At the HSE level, a neutral Al vacancy (site 5 of 6) in GaAl6As6Sb (space group R3m) (42-atom cell) shows a calculated max. energy gap near EF of 0.435 eV, a calculated HOMO-LUMO energy gap ΔEHL of 0.000 eV, a M_tot per cell of 1 μB and a maximum spin magnetic moment on a single atom of 0.329 μB.